Relaxed structures from a DFT study of Ge on Al's site next to interstitial N in AlN (P63mc)

They can include metastable forms, forms that only their symmetry keeps from distorting, and reference structures, such as a clean host or a free molecule. Many lattices were held, and may come from another functional. Learned potentials proposed many of the starting structures, and made any amorphous part.

A supercell with the defect (35 Al, 1 Ge and 37 N atoms), relaxed in r2SCAN:
73
Lattice="-7.7678 -2.6908 -4.9789 7.7678 2.6908 -4.9789 4.6607 -8.0725 4.9789" pbc="T T T"
N 1.571 -0.857 -8.051
N -1.546 -0.912 -8.047
Al 0.032 -1.707 -7.385
N -1.535 -4.476 -5.657
N 4.627 -4.563 -5.556
N -3.115 -1.759 -5.58
N 3.017 -1.792 -5.558
N 4.666 0.863 -5.577
N 1.57 -4.505 -5.516
N -0.026 -1.762 -5.516
Al -3.092 -3.573 -5.065
Al 1.566 -6.299 -4.961
Al 4.646 -6.314 -4.963
Al -0.005 -3.588 -5.014
Al 3.12 -3.585 -4.971
Al -1.578 -0.879 -4.957
Al 4.6 -0.917 -4.956
Al 6.201 1.764 -4.961
Al 1.528 -0.879 -4.949
N 6.532 -1.606 -4.718
N -1.546 -6.317 -3.182
N -3.138 -3.569 -3.18
N -4.609 -6.27 -3.061
N 1.557 -6.279 -3.061
N 4.647 -6.306 -3.066
N 7.779 -6.27 -3.084
N -0.018 -3.596 -3.077
N 3.104 -3.587 -3.074
N -1.563 -0.899 -3.059
N 1.532 -0.891 -3.059
N 6.193 -3.667 -3.046
N 4.579 -0.88 -3.043
N 7.955 -0.79 -2.929
Al -1.609 -4.518 -2.664
Al 6.237 -1.781 -2.707
Al -3.07 -7.185 -2.476
Al -0.014 -7.164 -2.507
Al 3.099 -7.185 -2.473
Al 6.225 -7.148 -2.477
Al -4.651 -4.467 -2.476
Al 1.551 -4.478 -2.522
Al 4.643 -4.51 -2.487
Al 7.774 -4.486 -2.488
Al -3.113 -1.815 -2.504
Al -0.008 -1.799 -2.514
Al 3.079 -1.8 -2.477
Al 4.646 0.899 -2.488
Al 9.419 -1.802 -2.405
N -2.024 -4.757 -0.9
N -1.54 -9.839 -0.591
N 3.093 -7.16 -0.574
N 6.212 -7.165 -0.58
N -0.01 -7.139 -0.6
N 4.672 -4.501 -0.602
N 7.803 -4.501 -0.603
N 10.873 -4.528 -0.579
N 1.636 -4.447 -0.59
N 3.104 -1.796 -0.586
N 0.066 -1.741 -0.587
Al 6.239 -3.591 -0.09
Al 0.003 -8.938 -0.002
Al -1.593 -6.319 0.022
Al 1.541 -6.267 0.016
Al 4.661 -6.276 0.012
Al 7.776 -6.284 -0.002
Al 3.203 -3.564 0.025
Al 1.619 -0.828 0.021
Ge 0.279 -3.427 0.166
N 1.561 -6.256 1.909
N 4.657 -6.288 1.906
N 7.767 -6.269 1.895
Al 3.108 -7.182 2.503
Al 6.216 -7.168 2.49

A supercell with the defect (35 Al, 1 Ge and 37 N atoms), relaxed in HSE06:
73
Lattice="-7.7678 -2.6908 -4.9789 7.7678 2.6908 -4.9789 4.6607 -8.0725 4.9789" pbc="T T T"
N 1.571 -0.857 -8.05
N -1.546 -0.913 -8.047
Al 0.033 -1.708 -7.386
N -1.535 -4.476 -5.658
N 4.625 -4.565 -5.557
N -3.115 -1.76 -5.58
N 3.015 -1.792 -5.559
N 4.666 0.863 -5.577
N 1.569 -4.505 -5.515
N -0.027 -1.763 -5.515
Al -3.091 -3.573 -5.065
Al 1.566 -6.299 -4.961
Al 4.645 -6.315 -4.963
Al -0.006 -3.589 -5.012
Al 3.12 -3.585 -4.971
Al -1.579 -0.879 -4.957
Al 4.595 -0.916 -4.957
Al 6.202 1.762 -4.961
Al 1.527 -0.879 -4.949
N 6.534 -1.605 -4.726
N -1.546 -6.316 -3.181
N -3.138 -3.57 -3.179
N -4.609 -6.27 -3.061
N 1.557 -6.279 -3.06
N 4.647 -6.306 -3.066
N 7.779 -6.269 -3.084
N -0.019 -3.597 -3.075
N 3.103 -3.587 -3.074
N -1.563 -0.899 -3.058
N 1.533 -0.891 -3.058
N 6.193 -3.665 -3.047
N 4.58 -0.881 -3.045
N 7.957 -0.788 -2.938
Al -1.611 -4.519 -2.658
Al 6.239 -1.78 -2.713
Al -3.07 -7.186 -2.476
Al -0.013 -7.165 -2.508
Al 3.099 -7.185 -2.473
Al 6.225 -7.148 -2.478
Al -4.651 -4.467 -2.477
Al 1.551 -4.478 -2.522
Al 4.644 -4.51 -2.487
Al 7.774 -4.486 -2.488
Al -3.114 -1.815 -2.504
Al -0.008 -1.799 -2.513
Al 3.08 -1.8 -2.477
Al 4.647 0.899 -2.488
Al 9.419 -1.801 -2.404
N -2.019 -4.754 -0.889
N -1.54 -9.839 -0.591
N 3.093 -7.159 -0.574
N 6.212 -7.165 -0.58
N -0.009 -7.139 -0.601
N 4.673 -4.501 -0.602
N 7.803 -4.501 -0.602
N 10.873 -4.529 -0.578
N 1.632 -4.442 -0.587
N 3.105 -1.796 -0.585
N 0.068 -1.747 -0.584
Al 6.239 -3.589 -0.09
Al 0.003 -8.938 -0.003
Al -1.595 -6.324 0.021
Al 1.541 -6.264 0.016
Al 4.661 -6.275 0.012
Al 7.776 -6.284 -0.002
Al 3.204 -3.564 0.025
Al 1.62 -0.828 0.021
Ge 0.277 -3.429 0.166
N 1.561 -6.255 1.909
N 4.657 -6.288 1.906
N 7.767 -6.269 1.895
Al 3.108 -7.182 2.502
Al 6.217 -7.168 2.49

A supercell with the defect (35 Al, 1 Ge and 37 N atoms), relaxed in PBEsol:
73
Lattice="-7.7678 -2.6908 -4.9789 7.7678 2.6908 -4.9789 4.6607 -8.0725 4.9789" pbc="T T T"
N 1.57 -0.857 -8.05
N -1.546 -0.914 -8.048
Al 0.032 -1.705 -7.384
N -1.534 -4.476 -5.664
N 4.626 -4.566 -5.556
N -3.116 -1.759 -5.58
N 3.014 -1.792 -5.56
N 4.665 0.862 -5.577
N 1.571 -4.506 -5.511
N -0.029 -1.762 -5.512
Al -3.091 -3.573 -5.07
Al 1.568 -6.301 -4.959
Al 4.644 -6.318 -4.963
Al -0.005 -3.588 -5.014
Al 3.123 -3.584 -4.972
Al -1.581 -0.878 -4.955
Al 4.591 -0.915 -4.953
Al 6.202 1.758 -4.962
Al 1.525 -0.877 -4.948
N 6.534 -1.604 -4.72
N -1.546 -6.316 -3.186
N -3.139 -3.57 -3.183
N -4.609 -6.27 -3.059
N 1.557 -6.28 -3.058
N 4.645 -6.307 -3.066
N 7.779 -6.269 -3.084
N -0.018 -3.596 -3.077
N 3.104 -3.587 -3.075
N -1.565 -0.899 -3.057
N 1.533 -0.89 -3.058
N 6.193 -3.666 -3.043
N 4.58 -0.882 -3.041
N 7.955 -0.79 -2.928
Al -1.609 -4.518 -2.664
Al 6.241 -1.779 -2.707
Al -3.068 -7.185 -2.476
Al -0.015 -7.164 -2.508
Al 3.098 -7.187 -2.473
Al 6.225 -7.146 -2.478
Al -4.651 -4.467 -2.478
Al 1.551 -4.478 -2.524
Al 4.641 -4.512 -2.487
Al 7.776 -4.486 -2.489
Al -3.115 -1.817 -2.504
Al -0.009 -1.799 -2.515
Al 3.077 -1.801 -2.476
Al 4.646 0.9 -2.489
Al 9.421 -1.803 -2.402
N -2.02 -4.755 -0.892
N -1.54 -9.836 -0.591
N 3.092 -7.159 -0.573
N 6.212 -7.164 -0.58
N -0.01 -7.138 -0.601
N 4.674 -4.503 -0.602
N 7.805 -4.501 -0.603
N 10.873 -4.532 -0.578
N 1.639 -4.445 -0.592
N 3.103 -1.797 -0.585
N 0.068 -1.74 -0.589
Al 6.24 -3.59 -0.096
Al 0.004 -8.936 -0.003
Al -1.595 -6.328 0.025
Al 1.54 -6.263 0.015
Al 4.66 -6.276 0.012
Al 7.776 -6.284 -0.003
Al 3.205 -3.565 0.027
Al 1.62 -0.826 0.021
Ge 0.284 -3.424 0.166
N 1.561 -6.255 1.909
N 4.656 -6.288 1.907
N 7.767 -6.268 1.894
Al 3.107 -7.181 2.503
Al 6.217 -7.167 2.489

A supercell with the defect (35 Al, 1 Ge and 37 N atoms), relaxed in RPBE:
73
Lattice="-7.7678 -2.6908 -4.9789 7.7678 2.6908 -4.9789 4.6607 -8.0725 4.9789" pbc="T T T"
N -1.547 -0.914 -8.048
N 1.57 -0.857 -8.05
Al 0.031 -1.704 -7.382
N -1.534 -4.476 -5.661
N 4.626 -4.567 -5.555
N -3.116 -1.758 -5.58
N 3.012 -1.791 -5.558
N 4.664 0.861 -5.577
N 1.571 -4.506 -5.509
N -0.03 -1.762 -5.51
Al -3.092 -3.572 -5.072
Al 1.569 -6.302 -4.959
Al 4.644 -6.319 -4.962
Al -0.004 -3.588 -5.014
Al 3.123 -3.583 -4.972
Al -1.582 -0.878 -4.954
Al 4.593 -0.916 -4.953
Al 6.2 1.76 -4.962
Al 1.525 -0.876 -4.948
N 6.531 -1.606 -4.721
N -1.545 -6.318 -3.188
N -3.14 -3.568 -3.185
N -4.608 -6.269 -3.058
N 1.557 -6.281 -3.058
N 4.645 -6.308 -3.065
N 7.779 -6.269 -3.084
N -0.017 -3.596 -3.077
N 3.106 -3.587 -3.075
N -1.566 -0.898 -3.057
N 1.532 -0.889 -3.058
N 6.193 -3.666 -3.04
N 4.58 -0.881 -3.038
N 7.953 -0.792 -2.919
Al -1.608 -4.518 -2.672
Al 6.239 -1.78 -2.702
Al -3.067 -7.184 -2.475
Al -0.014 -7.164 -2.508
Al 3.098 -7.188 -2.472
Al 6.225 -7.146 -2.477
Al -4.65 -4.466 -2.477
Al 1.553 -4.479 -2.527
Al 4.641 -4.512 -2.488
Al 7.777 -4.486 -2.489
Al -3.115 -1.817 -2.504
Al -0.01 -1.797 -2.517
Al 3.077 -1.801 -2.477
Al 4.646 0.901 -2.489
Al 9.422 -1.804 -2.4
N -2.029 -4.76 -0.904
N -1.54 -9.836 -0.591
N 3.093 -7.16 -0.573
N 6.212 -7.164 -0.579
N -0.01 -7.137 -0.601
N 1.644 -4.45 -0.596
N 4.674 -4.503 -0.602
N 7.807 -4.502 -0.603
N 10.872 -4.531 -0.578
N 3.102 -1.798 -0.585
N 0.066 -1.733 -0.592
Al 6.241 -3.591 -0.097
Al 0.003 -8.935 -0.003
Al -1.595 -6.325 0.025
Al 1.541 -6.265 0.014
Al 4.66 -6.276 0.013
Al 7.777 -6.284 -0.003
Al 3.207 -3.565 0.027
Al 1.621 -0.825 0.021
Ge 0.286 -3.423 0.164
N 1.561 -6.255 1.909
N 4.656 -6.288 1.907
N 7.767 -6.268 1.894
Al 3.107 -7.181 2.503
Al 6.217 -7.167 2.489
